Simulation summary

crystal	system	theory	remark	electron affinity χ [eV]
W2S3Se	nanosheet, biaxially strained in plane by +0.75%	GGA-PBE	doubtful	3.7
GeSnSe4	nanosheet, biaxially strained in plane by +0.8%	LDA	-	5.9
titanium dibromide (TiBr2)	nanosheet, uniaxial strain of +2.4% parallel to the shortest primitive vector, no Poisson relaxation	PBEsol+SOC	-	4.2
lithium bromide (LiBr)	nanosheet, biaxially strained in plane by +3.2%	HSE06@PBE	-	1.8
Mo2S3Se	nanosheet	HSE06@PBE	-	3.8
thallium gallium diselenide (TlGaSe2)	nanosheet	GGA-PBE	doubtful	4.6
BiSbSTe2	nanosheet	GGA-PBEsol	doubtful	4.9
tin monoxide (SnO)	nanosheet	GGA-PBE	-	2.4
SnPtS4 (tin platinum sulfide)	nanosheet, uniaxial strain of +3% parallel to the shortest primitive vector, no Poisson relaxation	GGA-PBEsol	-	4.9
tin monosulfide (SnS)	nanosheet	GGA-PBEsol	-	3.2
InGaSe2 (indium gallium selenide)	nanosheet, uniaxial strain of +3.2% parallel to the shortest primitive vector, no Poisson relaxation	GGA-PBEsol	doubtful	4.7
WMoSe4	sheet, -0.75% uniaxial strain in its plane, at right angles to a shortest lattice vector	GGA-PBE	-	3.7
SnSSe	nanosheet	GGA-PBEsol	doubtful	5.3
ScBiSb2Se6	nanosheet	GGA-PBEsol	doubtful	5.0
In2SeS	nanosheet, biaxially strained in plane by -1.2%	BLYP	doubtful	4.8
WMo3SSe7	nanosheet	HSE06@PBE	doubtful	3.6
GeS	sheet, -0.75% uniaxial strain along a shortest lattice vector	PBE+D3	-	3.3
GeBiSbTe4	nanosheet	r²SCAN	doubtful	4.8
In3GaS4 (indium gallium sulfide)	nanosheet	HSE06@PBE	doubtful	4.4
CdTeMoO6	nanosheet, +3% in-plane uniaxial strain perpendicular to the shortest lattice vector, other dimensions fixed	r²SCAN	-	4.7
FePTe3	sheet, +1% uniaxial strain in its plane, at right angles to a shortest lattice vector	LDA	-	4.9
antimony selenide (Sb2Se3)	nanosheet	GGA-PBE	-	5.0
Zn2NBr	nanosheet, biaxially strained in plane by +2%	r2SCAN+D3(BJ)	doubtful	3.6
MoSeTe	nanosheet, +1.5% in-plane uniaxial strain perpendicular to the shortest lattice vector, other dimensions fixed	GGA-PBE	doubtful	4.3
WAsBr	nanosheet, biaxially strained in plane by +0.5%	SCAN	doubtful	5.1
Bi4Te3Se3	nanosheet	r2SCAN+D3(BJ)	-	4.7
indium monoselenide (InSe)	nanosheet, biaxially strained in plane by +2%	r²SCAN	-	3.7
BiSbS3	nanosheet	PBE+D3	doubtful	5.2
Ti2S3Se	nanosheet, -1% uniaxial strain along the shortest lattice vector	LDA	-	6.1
aluminum monoselenide (AlSe)	nanosheet	PBEsol+D3(BJ)	-	3.5
In3Al2GaSe4Te2	nanosheet	GGA-PBEsol	-	4.0
GaGe2SbS5	nanosheet, at the lattice parameters of ScGe2SbS5	RPBE	doubtful	4.8